DFT results

LiNaSiH$_6$ [P-31c] was studied in r²SCAN, where its calculated density equals 1.22 g/cc, its formation energy with respect to competing phases equals -3 meV atom⁻¹ and its atomisation energy per atom equals 2.54 eV/atom.
BaTbCuS3 [Cmcm] was studied in r2SCAN+rVV10, where its G-modulus equals 34 GPa and its elastic modulus equals 86 GPa.
Within r²SCAN, OsRe$_3$N [P-3m1] is found to have a calculated density of 20.13 g/cc, a formation energy with respect to competing phases of 27 meV atom⁻¹ and a total density of states (TDOS) at E$_F$ of 0.43 per eV per atom.
Na$_3$BN$_2$ [P4$_2$/mnm] was studied in r²SCAN, where its net magnetization equals 0.00 Bohr magnetons per atom.
Within r2SCAN+rVV10, ScZnRbTe$_3$ [Cmcm] is found to have a net magnetization of 0.00 Bohr magnetons per atom.
Within r2SCAN+U, Mn$_3$Si$_2$F$_6$ [R-3m] is found to have a formation energy from the elements of -2.08 eV/atom.
Cd2MnO3 [P31m] was studied in r2SCAN+U, where its formation energy from the elements equals -1.48 eV/atom.
Pt2C2O2Cl3 [P-1] was studied in r2SCAN+D4, where its net magnetization equals 0.00 Bohr magnetons per atom.
Cu$_2$S [P4$_3$2$_1$2] was studied in r2SCAN+rVV10, where its G-modulus equals 33 GPa and its elastic modulus equals 90 GPa.
MnCoBi$_2$O$_6$ [P2$_1$/c] was studied in r²SCAN, where its formation energy from the elements equals -1.48 eV/atom.
Cr$_5$CuS$_8$ [I-4m2] was studied in r²SCAN, where its net magnetization equals 1.07 Bohr magnetons per atom.
Ga7Te8I5 [Pm] was studied in HSE, where its theoretical min. direct gap equals 0.97 eV.
Within HSE, HfLuRbO$_4$ [P2/c] is found to have a formation energy from the elements of -3.16 eV/atom.
TaSCl$_3$ [P-1] was studied in HSE, where its theoretical E$_g$ equals 2.82 eV.
Bi$_2$HgRa$_2$ [Ibam] was studied in r2SCAN+rVV10, where its bulk modulus K equals 30 GPa.
HfSrBaO$_4$ [Pnma] was studied in HSEsol, where its theoretical min. direct gap equals 5.32 eV, its theoretical E$_g$^SOC equals 5.23 eV, its calculated density equals 7.13 g/cc and its formation energy with respect to competing phases equals 41 meV atom⁻¹.
Within r²SCAN, WBaRa$_2$O$_6$ [Fm-3m] is found to have a net magnetization of 0.00 Bohr magnetons per atom.
CoBe [Pm-3m] was studied in r²SCAN, where its maximum magnetic moment on an individual atom equals 0.51 μ_B, its magnetisation μ$_{0M}$ equals 0.31 T, its magnitude of the spin polarization at the Fermi level equals 64 % and its energy gain of the FM state over the most stable alternative spin configuration equals 7.3 meV per magnetic atom.
U2ReOs2 [Cmcm] was studied in r²SCAN, where its volume per atom equals 17.4 Å^3/atom.
Ir$_3$La$_2$Si$_2$ [Amm2] was studied in GGA-PBE, where its G-modulus equals 43 GPa and its elastic modulus equals 116 GPa.
SnV$_2$Sb$_3$ [Cmcm] was studied in r²SCAN, where its maximum magnetic moment on an individual atom equals 1.95 μ_B, its magnetisation μ$_{0M}$ equals 0.00 T, its magnitude of the spin polarization at the Fermi level equals 0.0 % and its energy gain of the FM state over the most stable alternative spin configuration equals -83 meV per magnetic atom.
Within r²SCAN, Zn$_2$Fe$_2$CsAs$_3$ [P4mm] is found to have a net magnetization of 0.00 Bohr magnetons per atom.
Within r²SCAN, Cs$_3$SbS$_3$ [R3m] is found to have a calculated density of 3.83 g/cc, a formation energy with respect to competing phases of 51 meV atom⁻¹ and an atomisation energy per atom of 3.05 eV/atom.
Within r²SCAN, Fe$_2$PaP$_2$ [I4/mmm] is found to have a volume per atom of 13.7 Å^3/atom.
FeCuNa$_2$O$_4$ [P2/m] was studied in r2SCAN+U, where its volume per atom equals 10.3 Å^3/atom.
Within HSE, Be$_2$ZnS$_3$ [P-4m2] is found to have a theoretical min. direct gap of 3.79 eV and a calculated density of 3.09 g/cc.
Hg$_3$Te$_2$Br$_2$ [I2$_1$3] was studied in DD-r2SCANH with spin-orbit coupling, where its theoretical E$_g$ equals 2.83 eV. As measured, it has a band gap of 2.7 eV (cubic).
PtNiLa$_2$O$_6$ [P2$_1$/c] was studied in r2SCAN+rVV10, where its net magnetization equals 0.00 Bohr magnetons per atom.
MnFeGaS4 [I-4] was studied in r²SCAN, where its formation energy from the elements equals -0.79 eV/atom.
Within r²SCAN, MoTaBa$_2$O$_6$ [P-6m2] is found to have a calculated density of 7.32 g/cc, a formation energy with respect to competing phases of 70 meV atom⁻¹ and an atomisation energy per atom of 6.39 eV/atom.
Sr2NiSiO5 [P4/mmm] was studied in r²SCAN, where its bulk modulus K equals 180 GPa.
cubic perovskite CsYbF3 [Pm-3m] was studied in GGA-PBE, where its theoretical E$_g$ equals 0.00 eV.